DFT results

Within PW91, tetragonal Cu2 Ru1 [I4/mmm, No. 139] is found to have a density of states N(E) averaged over approximately E_F ± 0.2 eV of 0.805 states/eV per atom and a mean Fermi velocity ⟨v_F⟩ of 4.235 10⁵ m/s.

Within GGA-PBEsol, Zr3NbN4 [Cmmm] is found to have a density of states N(E) averaged over approximately E_F ± 0.2 eV of 0.378 states/eV per atom.

Within PBE+SOC, L12 Zr3Al (external pressure of 2 GPa) is found to have a density of states N(E) averaged over approximately E_F ± 0.2 eV of 0.704 states/eV per atom and a mean Fermi velocity ⟨v_F⟩ of 3.485 10⁵ m/s.

Within GGA-PBEsol, Al2Sn [Fm-3m] (on the lattice of Mg2Sn) (remark: doubtful) is found to have a density of states N(E) averaged over approximately E_F ± 0.2 eV of 0.245 states/eV per atom.

cubic Ni2 Sn1 Ti1 [Fm-3m, No. 225] was studied in LDA (VWN)+SOC, where its density of states N(E) averaged over approximately E_F ± 0.2 eV equals 0.653 states/eV per atom and its mean Fermi velocity ⟨v_F⟩ equals 3.112 10⁵ m/s.

RuPtAgTi [F-43m] was studied in GGA-PBE, where its density of states N(E) averaged over approximately E_F ± 0.2 eV equals 1.040 states/eV per atom and its mean Fermi velocity ⟨v_F⟩ equals 2.452 10⁵ m/s.

cubic Au5 Cd1 [F-43m, No. 216] was studied in SCAN, where its density of states N(E) averaged over approximately E_F ± 0.2 eV equals 0.229 states/eV per atom.

Within GGA-PBEsol, C15 ZrMo2 [Fd-3m] (-1.2% biaxial strain in the (001) plane) is found to have a density of states N(E) averaged over approximately E_F ± 0.2 eV of 0.542 states/eV per atom, a direction-averaged ω_p of 5.150 eV, a free-carrier plasma energy in the ab plane of 5.097 eV, an ω_p ∥ c of 5.254 eV, a ⟨ρλ⟩ (orientational average) of 11.31 10⁻¹⁶ Ω m² and an in-plane ρ_0 × λ (⊥ c) of 11.49 10⁻¹⁶ Ω m².